r2SCAN gives YPd7As2 (I4/mmm) a volume of 16.9 Å³ per atom.
r2SCAN predicts that the (112) surface of ZnBeSe2 (P-4m2) has a surface energy of 0.45 J/m².
HSE06 predicts that Ga2MgN4Sn (I-42m) has a calculated least direct gap of 2.40 eV and a calculated band gap with spin-orbit coupling of 2.40 eV.
Experiment gives AlF3 (phase not stated) a thermal conductivity of 0.31 W/(m K) (cross-plane, 0.194-0.544 um film on sapphire). r2SCAN gives alpha-aluminum trifluoride (R-3c) (temperature: 300, grain: 20) a lattice thermal conductivity in its best direction at 300 K by the Boltzmann equation in r2SCAN of 25.51 W/(m K), a mean lattice thermal conductivity with one isotope of each element at 300 K by the Boltzmann equation in r2SCAN of 20.66 W/(m K), a share of the heat-carrying phonons' scattering that is by four-phonon collisions at 300 K by the Boltzmann equation in r2SCAN of 7.0 %, a free path beyond which half of the heat is carried at 300 K by the Boltzmann equation in r2SCAN of 12.6 nm, a lattice thermal conductivity along a at 300 K by the Boltzmann equation in r2SCAN of 18.24 W/(m K) and a lattice thermal conductivity along b at 300 K by the Boltzmann equation in r2SCAN of 18.24 W/(m K).
Boltzmann equation in the hybrid HSE06, with Li's mass set to 24 gives AsCaLi (Pnma) (temperature: 300, mass of: Li, mass: 24.0) a mean lattice thermal conductivity at 300 K by the Boltzmann equation in HSE06, with one element's mass changed of 3.69 W/(m K), a lattice thermal conductivity in its best direction at 300 K by the Boltzmann equation in HSE06, with one element's mass changed of 4.47 W/(m K), a lattice thermal conductivity in its worst direction at 300 K by the Boltzmann equation in HSE06, with one element's mass changed of 3.20 W/(m K), a ratio of the best direction's lattice thermal conductivity to the worst's at 300 K by the Boltzmann equation in HSE06, with one element's mass changed of 1.40, a mean lattice thermal conductivity with one isotope of each element at 300 K by the Boltzmann equation in HSE06, with one element's mass changed of 3.81 W/(m K) and a mean width of the phonons, as a share of their frequency, at 300 K by the Boltzmann equation in HSE06, with one element's mass changed of 1.20 %.
HSE06 with spin-orbit coupling where it matters, at 300 K predicts that Cd2ZnO3 (Imm2) has a density-of-states mass of the holes in HSE06 of 2.25 mₑ.
r2SCAN predicts that AlPu2Si2 (Immm) has a shear modulus of 55 GPa and a Young's modulus of 136 GPa.
Experiment gives MnGa2S4 (α, C2/c) a density of 3.6 g/cm³ (X-ray density). r2SCAN gives defect chalcopyrite manganese gallium sulfide a density of 3.50 g/cm³, an energy above competing phases of -17 meV/atom and a cohesive energy of 3.88 eV/atom.
r2SCAN predicts that B2Ba3S6 (C2/c) has a shear modulus of 19 GPa and a Young's modulus of 47 GPa.
Boltzmann equation in PET-OMat, on a structure that the potential relaxed and DFT didn't gives BaCrF7Mg (P21/c) (temperature: 300) a mean width of the phonons, as a share of their frequency, at 300 K by the Boltzmann equation in a learned potential of 3.00 %, a share of the lattice thermal conductivity that is tunnelling between modes at 300 K by the Boltzmann equation in a learned potential of 30.00 %, a share of the heat-carrying phonons' scattering that is by four-phonon collisions at 300 K by the Boltzmann equation in a learned potential of 7.0 % and a free path beyond which half of the heat is carried at 300 K by the Boltzmann equation in a learned potential of 12.9 nm.
Boltzmann equation in the hybrid HSE06 predicts that magnesium hafnate (R-3) (temperature: 300) has a mean lattice thermal conductivity at 300 K by the Boltzmann equation in HSE06 of 8.51 W/(m K), a lattice thermal conductivity in HSE06 at 300 K in the worst direction of 8.30 W/(m K), a ratio of the best direction's lattice thermal conductivity to the worst's at 300 K by the Boltzmann equation in HSE06 of 1.03, a mean width of the phonons, as a share of their frequency, at 300 K by the Boltzmann equation in HSE06 of 1.86 % and a share of the lattice thermal conductivity that is tunnelling between modes at 300 K by the Boltzmann equation in HSE06 of 3.85 %.
HSE06 gives body-centered cubic sulphur hexafluoride a calculated band gap of 8.58 eV.